Calculated properties

vdW-DF3-opt2 predicts that PtSnSe (No. 198) has an energy of formation of -0.6 eV/atom. DFT (r2SCAN) predicts that Zr$_{3}$ZnN (No. 63) has an energy of formation of -1.0 eV/atom. hybrid DFT (HSE06) gives Sr$_{3}$Ag$_{2}$O$_{5}$ (No. 71) an energy of formation of -1.7 eV/atom. r2SCAN+rVV10 predicts that La$_{5}$Te$_{7}$ (No. 12) has an energy of formation of -1.8 eV/atom. r2SCAN+U gives Fe$_{3}$PaO$_{8}$ (No. 65) an energy of formation of -2.1 eV/atom. r2SCANh predicts that LaTa$_{3}$O$_{9}$ (No. 62) has an energy of formation of -3.3 eV/atom. DFT (r2SCAN) gives Y4TeSe3 (P63/mmc) an energy of formation of -1.9 eV/atom. r2SCAN+rVV10 gives Ag$_{2}$CuAsSe$_{4}$ (No. 82) an energy of formation of -0.1 eV/atom. HSE06+D3 predicts that Ga$_{4}$SnSb$_{2}$Te (No. 121) has an energy of formation of -0.2 eV/atom. r2SCAN+rVV10 gives Ca$_{3}$Se$_{2}$S (No. 9) an energy of formation of -2.0 eV/atom. DFT (r2SCAN) predicts that Ag5Al6 (C2/m) has an energy of formation of 0.0 eV/atom. DFT (r2SCAN) predicts that Cs2IrOCl5 (Cmcm) has an energy of formation of -1.4 eV/atom. r2SCAN+rVV10 gives BaSI (Immm) an energy of formation of -1.9 eV/atom. DFT (r2SCAN) predicts that Sc$_{2}$Sn$_{2}$O$_{7}$ (No. 59) has an energy of formation of -2.6 eV/atom. r2SCANh predicts that BaSr$_{2}$O$_{3}$ (No. 164) has an energy of formation of -2.9 eV/atom. r2SCAN+rVV10 predicts that CsBaBr$_{3}$ (No. 161) has an energy of formation of -2.3 eV/atom. r2SCAN+rVV10 predicts that ordered AgInTe$_{0.5}$S$_{1.5}$ (No. 5) has an energy of formation of -0.5 eV/atom. DFT (r2SCAN) predicts that Sc4ZnGa3 (Amm2) has an energy of formation of -0.6 eV/atom. r2SCAN+rVV10 gives Mg2SbN (P63/mmc) an energy of formation of -0.7 eV/atom. r2SCAN+rVV10 predicts that KAuSe (No. 63) has an energy of formation of -0.8 eV/atom. DFT (r2SCAN) predicts that KPt$_{2}$In$_{5}$ (No. 71) has an energy of formation of -0.5 eV/atom. DFT (r2SCAN) predicts that ZrIrSn (No. 190) (treated as non-magnetic) has an energy of formation of -0.8 eV/atom. DFT (r2SCAN) gives La$_{2}$SeF$_{4}$ (No. 166) an energy of formation of -4.0 eV/atom. DFT (r2SCAN) gives V$_{2}$GeN (No. 194) an energy of formation of -0.8 eV/atom.